First-principles data

| Crystal | System | Theory | Nearest-neighbor As-O distance (charge state +7) [Å] | As displacement from the ideal lattice site, charge state +7 [Å] | Nearest-neighbor As-O distance (charge state +6) [Å] | As displacement from the ideal lattice site, charge state +6 [Å] | As displacement from the ideal lattice site, charge state +5 [Å] |
|---|---|---|---|---|---|---|---|
| cubic strontium titanate | oxygen-site arsenic | r2SCAN | 1.70 | 1.23 | 1.80 | 1.95 | 1.98 |